{"formula": "SiBr₂Cl* → SiBr₂* + Cl* on the Sc/Si-terminated ScSi(010) surface (lattice constants c < a < b)", "xc": "r2SCAN+rVV10//rev-vdW-DF2", "remark": "not checked against measurements", "reaction energy (each species adsorbed separately) [eV]": -1.32}